We ran DFT-PBEsol on Ge at the (11-21)[1-100] symmetric tilt grain boundary of hcp Ru (1 solute atom per 0.84 nm²) (remark: the same calculation in r2SCAN missed its lab check) and found that its segregation energy from a substitutional site in bulk Ru (negative if bound) (most stable site) is -0.73 eV.